Calculated properties

BeCoI4 in I-4 / r²SCAN+U+rVV10 / effective mass of electrons 12.00 m_e
AlAu$_6$Ba in P4/mmm, No. 123 / r²SCAN / unscreened Drude plasma energy 5.27 eV / negative of the ratio of the real to the imaginary part of the permittivity at 633 nm 1.1 / solar-weighted absorptance of an optically thick sample 30 % / daylight transmission at 10 nm thickness 41 % / hyperbolic window width 0.00 eV / mean imaginary part of the interband dielectric function from 800 to 2500 nm 43
Cu$_2$Zr in P6/mmm, No. 191 / r²SCAN / unscreened Drude plasma energy 4.40 eV / smallest principal value of unscreened ħω_p 4.19 eV / lowest volume plasmon energy E$_p$ 14.03 eV / negative of the ratio of the real to the imaginary part of the permittivity at 633 nm 0.60 / solar-weighted absorptance of an optically thick sample 36 % / daylight transmission at 10 nm thickness 22 %
ordered Hf$_{0.5}$Zr$_{0.5}$N in P6$_3$/mmc, No. 194 / r²SCAN (remark: metallic, and in good metals electrons carry most of the heat) / electronic thermal conductivity at room temperature from the Wiedemann–Franz law (PBEsol) 31 W/(m·K) / Pugh ratio (K/G) 1.39 / compressional wave velocity 7.03 km/s / transverse elastic wave velocity v$_t$ 4.26 km/s / average sound velocity 4.71 km/s / θ$_D$ 615 K / theoretical minimum κ$_L$ 1.7 W/(m·K)
Ba$_2$CrO$_6$Zr in I4/mmm, No. 139 / r²SCAN+U / occupation n_2p per O atom 5.1 / band center ε_2p − E$_{VBM}$ of occupied O states -2.27 eV
InRu$_4$Ti$_5$ in P4/mmm, No. 123 / r²SCAN / calculated E$_{gap}$ 0.00 eV
Ba$_3$Ca$_3$Sr in P6/mmm, No. 191 / r²SCAN / Sr local moment -0.09 μB
Ag$_4$Ca$_5$Pt in P4/mmm, No. 123 / r²SCAN / plasma energy 5.51 eV / v$_F$,rms 6.60 ×10⁵ m/s / interconnect figure of merit ρλ 12.2 ×10⁻¹⁶ Ω m² / lowest plasma frequency ω$_p$ 5.48 eV / maximum plasma frequency 5.57 eV / figure of merit ρλ along the optimal transport axis 12.1 ×10⁻¹⁶ Ω m²
Ag$_2$Ca$_6$Pd in Immm, No. 71 / r²SCAN / occupation n_4d per Pd atom 9.7 / E$_F$-referenced center of mass of the occupied Pd 4d partial DOS -2.51 eV / occupation n_4d per Ag atom 9.9 / E$_F$-referenced center of mass of the occupied Ag 4d partial DOS -5.27 eV
BaMg9Ag3 in C2/m / r²SCAN / stiffness matrix element C$_{46}$ 2.0 GPa
Cl$_2$NbSe$_2$ in P-1, No. 2 / r²SCAN+rVV10 shifted to the HSE06 gap / n (λ = 589 nm, E at 20° to c) 2.62 / principal refractive index at 589 nm (10° from a) 2.79 / refractive index n at 28° from [010] (λ = 589 nm) 2.96
Fe$_2$LiN$_3$Yb$_2$ in C2/c, No. 15 / r²SCAN / formation enthalpy -0.86 eV/atom
C10H17Cl3CuN4O in P-1 / r²SCAN+rVV10 / average QTAIM charge of N -0.84 e / average QTAIM charge of H 0.21 e / average QTAIM charge of Cu 1.03 e / average QTAIM charge of C 0.20 e / average QTAIM charge of O -1.23 e / average QTAIM charge of Cl -0.65 e
Al$_2$FeTi in F-43m, No. 216 / r²SCAN / interband ε$_2$ at 0.5 eV 42 / interband ε$_2$ at 0.75 eV 21 / interband ε$_2$ at 1 eV 28 / interband ε$_2$ at 1.25 eV 38 / interband ε$_2$ at 1.5 eV 38 / interband ε$_2$ at 2 eV 23
LiMo$_4$Nd$_2$O$_{16}$Tl in C2/c, No. 15 / HSE (remark: 4f levels left out) / calculated minimum direct energy gap 3.87 eV / calculated E$_{gap}$ with SO coupling 3.81 eV / calculated direct band gap with SOC 3.86 eV
RbLi2Au2Sb2 in R-3m / r²SCAN+rVV10 / DOS at E$_F$ 0.16 per eV per atom
Cu$_2$HgSe$_4$Si in I-42m, No. 121 / HSE / calculated minimum direct energy gap 0.93 eV / calculated E$_{gap}$ with SO coupling 0.87 eV / calculated direct band gap with SOC 0.87 eV
AuV2S4 in Imm2 / r²SCAN / minimum Au–S interatomic distance 2.29 Å / minimum V–S interatomic distance 2.36 Å
Ni$_5$Zn in P-62m, No. 189 / r²SCAN / (ρλ)_max (worst transport axis) 7.88 ×10⁻¹⁶ Ω m² / charge-current spin polarization P$_j$ 64 %
CoGa$_5$Y$_3$ in P-62m, No. 189 / r²SCAN / Re ε$_r$ at 633 nm wavelength 3.4 / imaginary part of the relative permittivity at 633 nm 26
In$_2$LaPd$_5$ in Immm, No. 71 / r²SCAN / plasma energy 4.14 eV / v$_F$,rms 5.75 ×10⁵ m/s / interconnect figure of merit ρλ 18.3 ×10⁻¹⁶ Ω m² / lowest plasma frequency ω$_p$ 2.99 eV / maximum plasma frequency 4.87 eV / figure of merit ρλ along the optimal transport axis 14.2 ×10⁻¹⁶ Ω m²
Ba$_2$InOSr in P4/mmm, No. 123 / r²SCAN+rVV10 (remark: metallic, and in good metals electrons carry most of the heat) / Pugh ratio (K/G) 1.74 / compressional wave velocity 3.60 km/s / transverse elastic wave velocity v$_t$ 2.06 km/s / average sound velocity 2.29 km/s / θ$_D$ 216 K / theoretical minimum κ$_L$ 0.43 W/(m·K)
TaWO4 in Cmmm / r²SCAN+U / bulk modulus B$_0$ 235 GPa
ClLa$_3$O$_3$ in R-3, No. 148 / HSE / calculated E$_{gap}$ 0.96 eV